Task: estimate the r2SCAN on r2SCAN+rVV10 geometries result for one H2O molecule in hydrogenated amorphous silicon, with 10% H (modelled as H12Si108) (remark: not checked against measurements; a learned potential made the glass; for the intact gas, which may also react with the glass).
Answer: binding energy at the deepest site in the host (free gas as zero, negative if bound, median across 5 cells) -0.30 eV